First-principles data

r²SCAN run on PdPtGe (P63mc, No. 186) finished: density of states within about 0.4 eV of the Fermi level = 0.319 states/eV per atom
HSE run on Cd4Hg4S5Te3 (Pm, No. 6) finished: calculated gap between filled and empty levels = 0.029 eV